First-principles data

Those unreacted O-H bonds that were held in place (13 per cell) around the step O-H* + MoOCl4 → O-MoOCl3* + HCl on (0001)-oriented α-Al2O3 with a hydroxylated surface (15.3 bridging OH sites/nm²) (1.4 nm² surface cell) was studied in finite-field PBEsol (remark: not checked against measurements; the product may have lower forms; each bond is taken as a local mode), where its summed infrared intensity of their stretches (after the step, field normal to the surface) equals 98 km/mol.